{"compound": "AgMnF6", "space_group": "P-1", "system": "(10-1) surface", "method": "r²SCAN+U", "surface energy γ [J m⁻²]": 0.29}
{"compound": "Ti3Co5", "space_group": "Cmmm", "method": "r²SCAN", "largest site-resolved magnetic moment [Bohr magnetons]": 1.93, "Js [T]": 0.59, "magnitude of the spin polarization at the Fermi level [%]": 54, "E(lowest non-FM order) − E(FM) [meV per magnetic atom]": 38}
{"compound": "antifluorite Li2S", "space_group": "Fm-3m", "system": "(110) surface", "method": "r²SCAN", "surface energy γ [J m⁻²]": 0.53}
{"compound": "hexagonal lithium peroxide", "method": "G0W0 from r²SCAN, before the exciton", "one-shot GW bandgap before subtracting the exciton binding energy [eV]": 6.15}
{"compound": "CeMn2Si2C", "space_group": "P4/mmm", "method": "r²SCAN", "mass density [g cm⁻³]": 6.20, "formation energy ΔEcp relative to the most competing phases [meV atom⁻¹]": 37, "E_coh [eV/atom]": 5.03, "density of states at the Fermi energy [per eV per atom]": 0.53}
{"compound": "SrSiF6", "space_group": "R-3m", "method": "HSE", "wavenumber of the strongest Raman band above 50 cm⁻¹ at the HSE06 level [1/cm]": 679, "HSE06 differential Raman cross section per unit volume of the most intense peak above 50 cm⁻¹ [10⁻⁹ per cm and steradian]": 16.1, "total Raman scattering efficiency above 50 cm⁻¹ (HSE06, LO modes excluded) [10⁻⁹ per cm and steradian]": 30.7, "integrated intensity of the strongest Raman mode normalized to the total spectral area, calculated with HSE06 [%]": 52, "highest Γ-point phonon frequency without LO–TO splitting (HSE06) [1/cm]": 731}
{"compound": "ordered CuAlTe1.5S0.5", "space_group": "C2", "system": "(11-1) surface", "method": "r²SCAN+rVV10", "surface energy γ [J m⁻²]": 0.54}
{"compound": "MnNbOF5·4H2O", "space_group": "P21", "method": "r²SCAN+U+rVV10", "compression modulus [GPa]": 20}
{"compound": "ScV2O4", "space_group": "I41/amd", "method": "r²SCAN", "mean atomic volume [Å^3/atom]": 11.2}
{"compound": "CdIn4Sb4Se", "space_group": "R3m", "method": "r²SCAN+rVV10", "mean atomic volume [Å^3/atom]": 33.5}
{"compound": "SrCo3O6", "space_group": "Cmcm", "method": "r²SCAN", "remark": "the magnetic order is undecided", "largest site-resolved magnetic moment [Bohr magnetons]": 0.25, "Js [T]": 0.00, "magnitude of the spin polarization at the Fermi level [%]": 0.00, "E(lowest non-FM order) − E(FM) [meV per magnetic atom]": -1}
{"compound": "CrZrSe4", "space_group": "P3m1", "method": "r²SCAN+rVV10", "remark": "the magnetic order is undecided", "largest site-resolved magnetic moment [Bohr magnetons]": 2.79, "Js [T]": 0.00, "magnitude of the spin polarization at the Fermi level [%]": 0.00, "E(lowest non-FM order) − E(FM) [meV per magnetic atom]": -3.4}